Calculated properties

When NH3/a-HfO2, clean amorphous surface (coverage 0.84 per nm², intact) is calculated with r2SCAN+rVV10 (remark: one small patch, and a learned potential made the glass), the shortest bond from adsorbate N to surface Hf is 2.31 Å, the shortest hydrogen bond (N-H···O, from the adsorbate's H to the acceptor) is 2.01 Å and the largest change in N-H bond length on adsorption is 0.020 Å.

We ran transition-state theory on r2SCAN+rVV10 with RPBE's prefactor on a single Si adatom on Ni(111) (remark: this method missed its lab check on barriers) and found that its rate per path of hopping in the easiest direction (25 °C) is 4.2e+10 s⁻¹ and its rate per path of hopping in the easiest direction (100 °C) is 1e+11 s⁻¹.

We ran r2SCAN+rVV10 on an antipolar o-Hf0.5Zr0.5O2 (210) film (Pbca, freestanding, 5 cation layers thick) (indexed on a 10.0 × 5.2 × 5.1 Å cell, Hf and Zr in alternate planes, bare) (remark: not checked against measurements) and found that its mean bond length in cation layer 1 (counted from the face with the higher vacuum level) is 2.040 Å, its mean bond length in cation layer 2 (counted from the face with the higher vacuum level) is 2.143 Å, its mean bond length in cation layer 3 (counted from the face with the higher vacuum level) is 2.138 Å, its mean bond length in cation layer 4 (counted from the face with the higher vacuum level) is 2.137 Å and its mean bond length in cation layer 5 (counted from the face with the higher vacuum level) is 2.069 Å.

We ran harmonic transition-state theory on rev-vdW-DF2 on the reaction Ru(acac)3* → Ru(CH3C(O)CHC(CH2)O)(acac)2* + H* on Ru(0001) precovered with 5.0 O per nm² (1.59 nm² cell, acac: acetylacetonate) (remark: this method missed its lab check on clean surfaces' barriers; any barrier to entering the layer is left out; may be too fast, as any rise to the separated fragments isn't counted) and found that its log10 of the reaction probability per collision from the gas (300 °C, if the layer doesn't block it) is 0.0.